Compound; Case; Functional; Length of the new Mn-O bond in the product [Å]
silanol-terminated SiO2(101) in the α-cristobalite structure, αOH = 4.9 OH/nm² (single silanols only); "reaction O-Mn(EtCp)* + H2O → O-Mn(OH)* + EtCpH (co-reactant's ligand exchange; following O-H* + Mn(EtCp)2 → O-Mn(EtCp)* + EtCpH; the grafted Mn is bonded to one O and one OH of the surface), slab model with a 1.63 nm² lateral cell"; r2SCAN+rVV10; 1.90